Computed values

- Ti2ZrScP2 (100) surface (I4mm, no. 107), 7.3 Å film: hybrid DFT (HSE06) density of states within about 0.2 eV of the Fermi level 0.608 states/eV per atom
- Sc4As3Te (Cmmm, no. 65), substitutional molybdenum on the scandium site (Mo_Sc) (next to 5 As and 1 Te), 1 in 16: hybrid DFT (HSE06) (remark: doubtful: it includes the strain energy of another functional's geometry) substitution energy 4.18 eV
- ZnRh5Fe4 (P4/mmm, no. 123): hybrid DFT (HSE06) density of states within about 0.2 eV of the Fermi level 0.242 states/eV per atom, spin polarisation near the Fermi level -36.53 %, largest spin moment on one atom 3.721 μB
- Cu4AgCo (110) surface (P4mm, no. 99), 3.7 Å film: PBEsol+DMFT largest lasting moment of a d shell in the paramagnet 1.675 μB, largest instantaneous moment of a d shell 1.863 μB
- 2H-niobium(IV) selenide (P63/mmc, no. 194), substitutional iodine on the selenium site (I_Se), 1 in 16: MACE-MPA-0 (machine-learned potential) (remark: doubtful: it includes the strain energy of another functional's geometry) substitution energy 0.38 eV
- MnP-type tungsten monophosphide, substitutional bismuth on the phosphorus site (Bi_P), 1 in 16: PET-OMAD-S (machine-learned potential) substitution energy 4.18 eV
- WMoSSe3 (P2/m): rVV10 (remark: doubtful) mean electron effective mass 0.63 electron masses
- IrPTe (Pca21, no. 29): GW (G0W0 from r2SCAN) calculated smallest direct gap 1.913 eV
- corundum-type diindium trioxide, substitutional gold on the indium site (Au_In), 3.57% Au: N12 net spin moment of the cell 2 μB, largest spin moment on one atom 0.791 μB
- Cr4Cu2CN (Pmm2): DFT (LDA) net magnetic moment 0.00 μB per atom
- In4NPAs2 (P-42m, no. 111), substitutional germanium on the arsenic site (Ge_As), 1 in 8: DFT (PBEsol) density of states within about 0.4 eV of the Fermi level 0.193 states/eV per atom
- Te4O4SeS3 (Cm, no. 8): r2SCAN+D3(BJ) formation energy -0.54 eV per atom
- Mo2WNbTe8 (Pm, no. 6), substitutional arsenic on the tellurium site (As_Te) (site 7 of 8), 1 in 32: PET-OMat-S (machine-learned potential) (remark: doubtful: it includes the strain energy of another functional's geometry) substitution energy 0.30 eV
- Mo2TaVO10 (P4mm, no. 99): hybrid DFT (HSE06) largest spin moment on one atom 0.832 μB
- AlCu2Pt (C2/m, no. 12), neutral copper on the aluminum site (Cu_Al), 36-atom cell, from the pure elements: DFT (r2SCAN) formation energy 1.06 eV
- LaCN2F (Cmcm, no. 63): sX-LDA calculated smallest direct gap 3.629 eV
- In4P3As (Pm), Zn substituting for In (site 1 of 8), 1 in 16: DFT (LDA) calculated gap between filled and empty levels 0.000 eV
- MgCa2Ba (P4/mmm, no. 123): hybrid DFT (HSE06) density of states within about 0.4 eV of the Fermi level 1.000 states/eV per atom
- SnPd4YMg2 (R-3m, no. 166), neutral vacancy on the yttrium sublattice (V_Y), 32-atom cell: DFT (r2SCAN) density of states within about 0.4 eV of the Fermi level 0.358 states/eV per atom
- Sn2Mn3S2 (R-3m, no. 166), neutral vacancy on the sulfur sublattice (V_S), 28-atom cell, from the pure elements: DFT (LDA) (remark: doubtful: it includes the strain energy of another functional's geometry) formation energy 3.52 eV
- Ba3SnN (Pm-3m), In substituting for Sn, 1 in 8: rev-vdW-DF2 density of states within about 0.4 eV of the Fermi level 1.133 states/eV per atom
- ordered Hg0.25Cd0.75Te (Cm, no. 8): PET-OMat-S (machine-learned potential) volume 36.5 Å³ per atom
- Cu7Ag2 (11-20) surface (P-31m, no. 162), 6.8 Å film: r2SCAN+D3(BJ)-ATM (remark: doubtful: it includes the strain energy of another functional's geometry) surface energy 1.65 J/m²
- AgC4N3 (silver(I) tricyanomethanide) (Ima2, no. 46), substitutional platinum on the silver site (Pt_Ag), 1 in 6: r2SCAN+D3(BJ)-ATM substitution energy 1.16 eV
- CuHf3 (110) surface (P4/mmm, no. 123), 4.4 Å film: rVV10 density of states within about 0.2 eV of the Fermi level 1.080 states/eV per atom
- IrSi (P21/c), (100) surface, 4.2 Å film: optPBE-vdW density of states within about 0.2 eV of the Fermi level 0.286 states/eV per atom
- CuKH2 (110) surface (C2/m, no. 12), 4.2 Å film: DFT (PBEsol) ionization potential 3.44 eV
- NiCoIr2, (100) slab, about 7 Å thick, with Fe for the outermost Co: HSE12 (remark: doubtful) net magnetic moment 1.12 μB per atom
- Mo2VTaO11 (R3m, no. 160), 2D sheet, 2 layers: r2SCAN+rVV10 calculated smallest direct gap 1.213 eV
- tetragonal AISe, substitutional platinum on the indium site (Pt_In), 1 in 8: DFT (r2SCAN) substitution energy 2.80 eV
- AgCa2 (I4/mcm, no. 140): r2SCAN+SOC density of states within about 0.2 eV of the Fermi level 0.720 states/eV per atom
- ZrTi2Pd3GeSi2 (Cm): GLLB-SC hole mass (harmonic mean over directions) 0.757 m_e